DFT-r2SCAN gives ZrMn4Si2 (space group P42/mnm) a maximum local moment m_max of 2.83 μ_B, a volume magnetization μ0M of 0.00 T, an unsigned degree of spin polarisation at EF of 0.0 % and a ferromagnetic stabilization energy relative to the lowest competing magnetic order of -201.6 meV per magnetic atom.